Calculated properties

Task: estimate the DFT (PBEsol) result for P incorporated on the As sublattice (PAs) (site 1 of 2) in In4NAs3 [Amm2] (1 in 12).
Answer: substitution energy E_sub -0.07 eV

Task: estimate the HSE06 hybrid DFT result for B incorporated on the C sublattice (BC) (site 3 of 3) in TaNbW2C3 [R3m] (1 in 12).
Answer: substitution energy E_sub -0.38 eV

Task: estimate the HISS result for a neutral C-site vacancy (VC) (next to 6 Ti) in Ti3CrC4 [R-3m] (32-atom cell).
Answer: mean density of states in a window of roughly ±0.4 eV centred on EF 0.184 states/eV per atom, DOS spin polarization near EF 41.48 %, total magnetization of the cell 9.283 μ_B and largest single-site spin moment (m_max) 2.415 μ_B

Task: estimate the HSE03+SOC result for AuAsTe [Cm].
Answer: calculated band-gap energy 0.00 eV

Task: estimate the SCAN+rVV10 result for Ag incorporated on the Ti sublattice (AgTi) in orthorhombic BaTiO3 (1 in 8) (remark: doubtful: it includes the strain energy of another functional's geometry).
Answer: substitution energy E_sub 11.31 eV

Task: estimate the HSE06 hybrid DFT result for a neutral S-site vacancy (VS) (next to 1 Mg and 3 Zn) in MgCdZn6S8 [P-42m] (32-atom cell, from the pure elements) (remark: doubtful: it includes the strain energy of another functional's geometry).
Answer: energy of formation 3.90 eV

Q: What does SevenNet-l3i5 (machine-learned potential) give for the (110) surface of Tl2RuCl2Br4 [C2/m] (17.0 Å film)?
A: The surface energy per unit area is 0.03 J/m2.

Task: estimate the GAM result for Ni3AgAl4 [P4/mmm].
Answer: mean density of states in a window of roughly ±0.4 eV centred on EF 0.362 states/eV per atom

Task: estimate the r2SCAN meta-GGA result for Cl incorporated on the P sublattice (ClP) (8-fold site) in monoclinic WP2 (8.33% Cl).
Answer: lattice parameter a 8.475 angstrom, b 3.205 angstrom, c lattice constant 7.533 angstrom, ⟨d⟩ from the doped site to its 8 NNs 2.756 angstrom and volume change per atom 1.589 %

Task: estimate the HSE06 hybrid DFT result for La2Rh3ZnGe4 [P-4m2].
Answer: mean density of states in a window of roughly ±0.4 eV centred on EF 0.476 states/eV per atom

Q: What does PET-OMat-S (machine-learned potential) give for a neutral Bi-site vacancy (VBi) in BaCaBiBr [R-3m] (32-atom cell, from the pure elements)?
A: The energy of formation is 3.24 eV.

Task: estimate the HSE06 hybrid DFT result for a neutral Mn-on-Zn antisite in ZnMnSiO5 [P-1] (32-atom cell) (remark: not the ground state).
Answer: calculated largest Eg near the Fermi energy 2.122 eV, calculated electronic gap between occupied and empty levels 2.122 eV, total magnetization of the cell 17 μ_B and largest single-site spin moment (m_max) 4.253 μ_B

Task: estimate the HSE03 result for MgCuInTe3 [Cm].
Answer: calculated band-gap energy 1.22 eV

Task: estimate the HSE06 hybrid DFT result for a neutral Ba vacancy in BaAuAl2Ge [I4mm] (25-atom cell, from the pure elements) (remark: doubtful: it includes the strain energy of another functional's geometry).
Answer: energy of formation 3.34 eV

Q: What does HSE06 hybrid DFT give for Cu2GeS2Se [Imm2] (remark: doubtful)?
A: The calculated band-gap energy is 0.69 eV.

Task: estimate the r2SCAN meta-GGA result for Sb substituting for Se in TiSn3S6Se2 [R-3m] (1 in 4).
Answer: reflectance at 589 nm 28.82 %, refractive index at 589 nm 2.856, imaginary refractive index (589 nm) 1.086, refractive index at 193 nm 1.795 and imaginary refractive index (193 nm) 2.136